Calculated properties

compound	system	functional	remark	result
V_O with added N near the a-Al$_{2}$O$_{3}$/a-InGaZn$_{4}$O$_{7}$ interface	d$_{int}$ = 0.4 Å (in a-Al$_{2}$O$_{3}$, from interface #2)	TASK	one site in one model; the same calculation in HSE06 missed its lab check	E$_{t}$ − E$_{v}$ (+1/-1), a-InGaZn$_{4}$O$_{7}$ 0.49 eV
oxygen interstitial near the heterointerface of an amorphous HfO$_{2}$ film on amorphous InGaZn$_{4}$O$_{7}$	interface 1, depth 4.3 Å into a-HfO$_{2}$, CN(Hf) = 2 and CN(O) = 1 for charge +2, CN(Hf) = 3 for charge -2	r2SCAN	one site in one model; the glass itself may hold the carrier; not converged with the cell's size; the same calculation in HSE06 missed its lab check	E$_{t}$ − E$_{v}$ (+2/+1), a-InGaZn$_{4}$O$_{7}$ 0.72 eV; E$_{t}$ − E$_{v}$ (0/-2), a-InGaZn$_{4}$O$_{7}$ 1.09 eV